With hybrid DFT (HSE06), we obtain for trigonal AsCNbTi (P3̄m1) a DOS near EF (about ±0.4 eV) of 0.209 states/eV per atom. Calculations on the Sn_{Al} defect (next to 6 Al and 6 Cu) in rhombohedral Al₂Cu₂Ni (R3m) (1 out of 14) with DFT-PBEsol (remark: doubtful) yield a substitutional energy of 1.16 eV. With DFT (r2SCAN), we obtain for the (100) surface of RhAs (Pnma) (14.1 Å film) a workfunction of 5.02 eV. With HSE03, we obtain for a two-dimensional structure of orthorhombic gadolinium tritelluride (Cmcm) (1-layer) a largest on-site spin moment of 7.098 μB. Calculations on the (010) surface of CsCuAs (C2/m) (4.1 Å film) with r2SCAN+SOC yield a VBM depth below vacuum of 2.94 eV. Calculations on the (10-10) surface of Ti5Si (R32) (4.3 Å film) with DFT-PBEsol yield a surface energy of 2.02 J/m². With MACE-MPA-0 (machine-learned potential), we obtain for FeCu2Co2Pt4 (Cm) a Hill shear modulus of 75.01 GPa, an E_VRH of 199.9 GPa, a Γ-point frequency of the computational cell's topmost phonon branch of 207.0 cm-1, an E_mix (ref. Fe₃Co₂Pt₄ and Cu₃Co₂Pt₄, both C2/m) of 3.395 meV atom⁻¹, a Poisson's ratio from the Hill-averaged bulk and shear moduli of 0.332 and a vL (polycrystal) of 4.508 km/s. Calculations on monoclinic Mo₅V₂ (C2/m) with DFT-PBEsol yield a DOS near EF (about ±0.2 eV) of 0.560 states/eV per atom. With DFT (r2SCAN), we obtain for tetragonal B₂Ce₂PtRh₅ (I4/mmm) (remark: doubtful: it includes the strain energy of another functional's geometry) an E_mix (ref. CeRh₃B and CePt₃B, both Pm3̄m) of -4.431 meV atom⁻¹. With DFT (r2SCAN), we obtain for the Cl_{O} defect (next to 3 Ir) in rhombohedral Ir₃O₈Ti (R3̄) (1 out of 16) an a-axis length of 7.130 Å, a c-axis length of 8.320 Å, a ⟨d⟩ from the doped site to its 3 NNs of 2.190 Å and a relative change in volume per atom of 4.166 %. With hybrid DFT (HSE06), we obtain for the (001) surface plane of monoclinic Sc₂Y₃ (C2/c) (12.4 Å slab) a calculated band gap Eg of 0.00 eV. With hybrid DFT (HSE06), we obtain for monoclinic BiMg₂P₃Sr₄ (Cm) a calculated band gap Eg of 1.24 eV.